[LAK] Ba4SrSn5O15 (P4/mmm) (remark: doubtful: it includes the strain energy of another functional's geometry): heat of formation = -2.53 eV/atom
[SevenNet-l3i5 (machine-learned potential)] Ba2SrZr3O9 (Amm2): heat of formation = -3.22 eV/atom
[r2SCAN] alpha-lead(II) orthovanadate (C2): heat of formation = -2.11 eV/atom; vs expt.: Pb3V2O8 (P21/c): formation enthalpy = -567.7 kcal/mol (powder, 298.15 K, from the elements, solution calorimetry)
[rev-vdW-DF2] Hf2TiSe6 (P-3m1): heat of formation = -1.27 eV/atom
[r2SCAN] Ba3Zr2S7 (I4/mmm) (remark: doubtful: it includes the strain energy of another functional's geometry): heat of formation = -2.19 eV/atom
[PW91] Hg3SSeTe (P3m1) (remark: doubtful: it includes the strain energy of another functional's geometry): heat of formation = -0.13 eV/atom
[PET-MAD-S 1.6 (machine-learned potential)] wurtzite CdS (P63mc), started as wurtzite: heat of formation = -0.83 eV/atom; vs expt.: formation enthalpy = -162 kJ/mol (α (hexagonal), 298 K)
[LDA] NbWSe4 (P-6m2) (remark: doubtful: it includes the strain energy of another functional's geometry): heat of formation = -0.72 eV/atom
[PBEsol] InGaP2 (P3m1): heat of formation = -0.26 eV/atom
[r2SCAN] AuZnH2 (P4/mmm): heat of formation = 0.51 eV/atom
[PBE] LuPd2 (I4/mmm): heat of formation = -0.78 eV/atom
[PBE+D3(BJ)] Ga3AlO6 (Cm) (remark: doubtful: it includes the strain energy of another functional's geometry): heat of formation = -2.13 eV/atom
[vdW-DF-cx] Hf3SnSe8 (C2/m): heat of formation = -0.99 eV/atom
[PBE] NiRu2 (P-3m1) (remark: doubtful: it includes the strain energy of another functional's geometry): heat of formation = 0.15 eV/atom
[MACE-MPA-0+D3(BJ) (machine-learned potential)] YAl3O6 (R3): heat of formation = -3.31 eV/atom
[PET-MAD-S 1.6 (machine-learned potential)] Heusler LiAg2In (Fm-3m): heat of formation = -0.21 eV/atom
[revPBE] Cs2TlMnH6 (Fm-3m) (remark: doubtful: it includes the strain energy of another functional's geometry): heat of formation = 0.06 eV/atom
[LDA] HfZrTiSe6 (P3m1) (remark: doubtful: it includes the strain energy of another functional's geometry): heat of formation = -1.26 eV/atom
[PBEsol] SrCaZr2O6 (P4/mmm) (remark: doubtful: it includes the strain energy of another functional's geometry): heat of formation = -3.28 eV/atom
[r2SCAN] YLuSi2O7 (C2/c): heat of formation = -3.54 eV/atom
[LDA] magnesium germanium diarsenide (P3m1): heat of formation = -0.11 eV/atom
[LDA] CdSnO2 (P4mm): heat of formation = -1.22 eV/atom
[PBE] In3AlGa2P3As3 (P31m), P31m ordering, 33% unlike pairs: heat of formation = -0.28 eV/atom
[MACE-MPA-0+D3(BJ) (machine-learned potential)] Ba3Zr2SnO9 (P4/mmm): heat of formation = -3.13 eV/atom
[PBE+U] Cr2P2VO8 (P2_1/c): heat of formation = -2.50 eV/atom
[PBEsol] BaPbHf2O6 (P4/mmm): heat of formation = -2.98 eV/atom
[PBE] MnPtSe2 (P-3m1): heat of formation = -0.19 eV/atom
[RPBE] Cs3Rb5O4 (Cm), Cm ordering, 58% unlike pairs (remark: doubtful: it includes the strain energy of another functional's geometry): heat of formation = -0.76 eV/atom
[WC] Zr2HfSnTe8 (P2/m): heat of formation = -0.66 eV/atom
[PBE] HfTaSi4 (F222): heat of formation = -0.48 eV/atom
[PBE] IrNi3Ge2Si2 (Pm): heat of formation = -0.40 eV/atom
[r2SCAN] La3AlO6 (Amm2) (remark: doubtful: it includes the strain energy of another functional's geometry): heat of formation = -3.57 eV/atom